Calculated properties

When the V_As–B_Ga pair in zinc-blende GaAs (space group F-43m) (net charge 0, electron spin 1/2, roughly Cs local symmetry) is calculated with DFT-HSE06 (remark: this charge is never the stable one), the net unpaired spin on all arsenic atoms combined is 0.13 electrons, the net unpaired spin on all boron atoms combined is 0.61 electrons and the net unpaired spin on all gallium atoms combined is 0.26 electrons.